Computed values

* Ag4Sn3Se8 [R-3m], neutral Ag-on-Sn antisite, 30-atom cell, from the pure elements: GGA-PBEsol formation energy E<sub>f</sub> 0.96 eV
* In<sub>6</sub>Sn [R-3], (11-20) face, film thickness 14.0 Å: GGA-PBEsol calculated E<sub>gap</sub> 0.00 eV
* Cd<sub>3</sub>HgTe<sub>4</sub> [P3m1], (11-20) face, film thickness 9.2 Å: HSE mean nearest-neighbor separation 2.781 Å, separation of the film's two opposite outermost atomic planes 7.366 Å, min. internuclear distance 2.751 Å
* PtZn<sub>3</sub> [I4/mmm], (100) face, film thickness 7.5 Å: GGA-PBEsol (remark: doubtful) E<sub>vac</sub> − E<sub>F</sub> 4.57 eV
* Cu<sub>2</sub>ICl [P-4m2]: DFT-LDA atomic volume 21.9 Å3/atom
* Ga3Se4 [P-43m]: TM mean density of states in a window of roughly ±0.4 eV centred on E<sub>F</sub> 0.392 states/eV per atom
* A15 Ta<sub>3</sub>Au, niobium-on-gold substitution (Nb<sub>Au</sub>), sublattice concentration 1/8: BEEF-vdW energy of substitution -0.81 eV
* Ta<sub>2</sub>O<sub>5</sub> [C2/m]: WC (remark: doubtful: it includes the strain energy of another functional's geometry) E<sub>f</sub> -2.73 eV per atom; vs lab value: Ta2O5 (β): formation enthalpy = -489 kcal/mol (powder, 298.15 K, combustion bomb calorimetry)
* ZrNb2WN4 [P3m1], Hf substituting for Nb (site 1 of 2), 1 in 8: r²SCAN cell length a 2.989 Å, c-axis lattice parameter 11.24 Å, average bond length at the dopant site (6 nearest neighbors) 2.229 Å, ΔV/V (per-atom volumes) 0.478 %
* BeCd<sub>3</sub>S<sub>4</sub> [I-42m]: GGA-PBEsol E<sub>f</sub> -0.74 eV per atom
* ScAlN<sub>2</sub> [Pmm2], neutral nitrogen monovacancy (V<sub>N</sub>) (site 6 of 6), periodic cell with 48 atoms: r²SCAN avg. 1NN radial relaxation around the defect (+ outward, − inward) 0.056 Å, maximum atomic displacement in the host lattice 0.085 Å
* Na<sub>2</sub>CdSnS<sub>4</sub> [I-4], (100) face, film thickness 12.9 Å: GGA-PBEsol surface energy σ 0.34 J/m^2
* Ca<sub>4</sub>MgSe<sub>5</sub> [R-3m], neutral selenium monovacancy (V<sub>Se</sub>) (site 2 of 3), 40-atom cell, μ<sub>i</sub> = μ<sub>i</sub>(pure element): optB88-vdW (remark: doubtful: it includes the strain energy of another functional's geometry) formation energy E<sub>f</sub> 4.87 eV
* CaIn<sub>6</sub>Sn [P4/mmm], neutral indium monovacancy (V<sub>In</sub>) (site 2 of 2), 32-atom cell, μ<sub>i</sub> = μ<sub>i</sub>(pure element): r²SCAN+SOC (remark: doubtful: it includes the strain energy of another functional's geometry) formation energy E<sub>f</sub> 0.50 eV
* Ca<sub>2</sub>CoSn<sub>8</sub> [P4/mmm]: HSE mean density of states in a window of roughly ±0.4 eV centred on E<sub>F</sub> 0.349 states/eV per atom
* Nb<sub>3</sub>CrAl<sub>2</sub>C<sub>2</sub> [P3m1], neutral aluminum on the niobium site (Al<sub>Nb</sub>) (site 3 of 3), periodic cell with 32 atoms: r²SCAN avg. 1NN radial relaxation around the defect (+ outward, − inward) -0.020 Å, maximum atomic displacement in the host lattice 0.035 Å
* HfAu<sub>2</sub>Al [Fm-3m], platinum-on-gold substitution (Pt<sub>Au</sub>), sublattice concentration 1/16: DFT-LDA (remark: doubtful) mean density of states in a window of roughly ±0.4 eV centred on E<sub>F</sub> 0.285 states/eV per atom
* Ta<sub>2</sub>RuN<sub>3</sub> [P-62m], (10-10) face, film thickness 13.3 Å: GGA-PBEsol mean density of states in a window of roughly ±0.2 eV centred on E<sub>F</sub> 0.630 states/eV per atom
* La2Te5 [Cmcm], neutral La interstitial, 28-atom cell: r²SCAN+SOC (remark: doubtful: the cell, or its vacuum, may be too small for this result) mean density of states in a window of roughly ±0.4 eV centred on E<sub>F</sub> 0.262 states/eV per atom
* Ba<sub>3</sub>MgLa<sub>3</sub>Se<sub>8</sub> [R-3m], neutral selenium monovacancy (V<sub>Se</sub>) (5-fold site), 30-atom cell, μ<sub>i</sub> = μ<sub>i</sub>(pure element): AM05 (remark: doubtful: it includes the strain energy of another functional's geometry) formation energy E<sub>f</sub> 4.74 eV
* Y<sub>2</sub>TaNbN<sub>4</sub>O<sub>2</sub> [Pm]: HSE atomic volume 12.9 Å3/atom
* Hf<sub>3</sub>InN<sub>2</sub> [P6<sub>3</sub>/mmc], silicon-on-indium substitution (Si<sub>In</sub>), sublattice concentration 1/6: r²SCAN mean density of states in a window of roughly ±0.4 eV centred on E<sub>F</sub> 0.352 states/eV per atom
* Ru<sub>4</sub>FeAl<sub>3</sub> [P4/mmm], manganese-on-iron substitution (Mn<sub>Fe</sub>), sublattice concentration 1/4: MACE-MPA-0 (machine-learned potential) energy of substitution -0.40 eV
* CdBiS<sub>2</sub>Cl [C2/m], (100) face, film thickness 12.7 Å: r²SCAN+D3(BJ) electron affinity 4.10 eV